Calculations on water attack on the SiN_x model cluster Si(OH)₃-NHSiH₃ in the aqueous phase with rupture of the Si–N bond (associative mechanism, in pure water, 4 extra water molecules treated explicitly) with PBE0-D3(BJ)/SMD//B3LYP-D4 (remark: this method missed its lab check; ωB97M-V's Si-N barriers are far below those from measured etch rates) yield an activation free energy at 25 °C (largest rise from the reactants or any earlier minimum) of 79.9 kJ mol⁻¹ and a log10 of the Eyring rate constant per bond (s⁻¹) in pure water at 25 °C of -1.2.
Calculations on Si–Si bond cleavage in the SiGe cluster model Si(OH)₃-Si(SiH₃)₂GeH₃ by OH⁻ in aqueous solution (with 3 extra explicit water molecules and 1 M etchant, via an associative route) with LC-ωPBE-D3(BJ)/SMD//B3LYP-D4 (remark: this method missed its lab check) yield an activation free energy at 25 °C (largest rise from the reactants or any earlier minimum) of 56.7 kJ mol⁻¹ and a base-10 logarithm of the per-bond Eyring rate in s⁻¹ at 25 °C and an etchant concentration of 1 mol L⁻¹ of 2.9.